DFT results

With one-shot HSE06 on r²SCAN+rVV10 orbitals and geometries, we obtain for a freestanding (101)-oriented tetragonal ZrO2 (P42/nmc) thin film with a thickness of 6 cation layers (indexing cell: 3.6 × 3.6 × 5.2 Å, surfaces: bare, defects per 45 Å² cell: 2 Gd_Zr and 1 V_O, dopant position: outermost cation layer) (remark: not checked against measurements) a dissolution energy of bixbyite Gd2O3 with displaced host cations forming monoclinic ZrO2 of -0.786 eV per Gd.
Calculations on a free-standing (100) film of 6 cation layers cut from polar orthorhombic (Pca21) Hf0.5Zr0.5O2 (polar axis c, Hf and Zr in alternate planes, 1×2 cell, bare, doped with 2 Gd for Hf and 1 O vacancy per 51 Å² cell, dopants in the outermost cation layer at the face with the lower vacuum level before doping) with PBEsol on r²SCAN+rVV10 geometries (remark: not checked against measurements; the doped film is only metastable) yield a dissolution energy of bixbyite Gd2O3 with displaced host cations forming monoclinic HfO2 of 0.016 eV per Gd and a vacuum-level shift on doping at the face where the level was initially higher minus that at the face where it was initially lower of 1.26 eV.